At the r²SCAN+rVV10//rev-vdW-DF2 level, N2O(ads) → NO(ads) + N(ads) on Ru(0001) at a CO precoverage of 9.8 nm⁻² (1.02 nm² cell) (remark: the same calculation in rev-vdW-DF2 missed its lab check on clean surfaces' barriers; the barrier may be too high, as the path starts above the reactants' lowest state) shows an activation energy from the adsorbed reactant of 0.27 eV, a reverse activation energy relative to the separately adsorbed products of 2.04 eV, an apparent activation barrier, referenced to the gas-phase reactant of -0.66 eV and a change in transition-state energy from the clean surface, with both energies relative to the gas of 0.71 eV. According to optB88-vdW//rev-vdW-DF2, the elementary step Al(acac)(CH3)2* → Al(acac)(CH3)* + CH3* on the rhodium (100) surface (acac: acetylacetonate) (remark: the same calculation in rev-vdW-DF2 missed its lab check) has an activation energy from the adsorbed reactant of 0.24 eV and an apparent activation barrier, referenced to the gas-phase reactant of -2.16 eV. At the optB88-vdW//rev-vdW-DF2 level, decomposition of adsorbed CH3OH to adsorbed CH3 and adsorbed OH on Ir(111) with 9.7 preadsorbed O atoms per nm² (1.03 nm² cell) (remark: the same calculation in rev-vdW-DF2 missed its lab check on clean surfaces' barriers; the layer rearranges into a higher form than its reference, and a lower one may exist; the barrier may be too high, as the path starts above the reactants' lowest state; the search may have missed a lower arrangement of the layer) shows an activation energy from the adsorbed reactant of 2.30 eV and a reverse activation energy relative to the separately adsorbed products of 1.56 eV. At the optB88-vdW//rev-vdW-DF2 level, the reaction MoO2(acac)2* → MoO2(acac)* + acac* on Mo(110) precovered with 14.3 Zn per nm² (1.75 nm² cell, acac: acetylacetonate) (remark: the same calculation in rev-vdW-DF2 missed its lab check on clean surfaces' barriers; DFT didn't follow the whole path) shows an activation energy from the adsorbed reactant of 1.02 eV and an apparent activation barrier, referenced to the gas-phase reactant of -0.93 eV.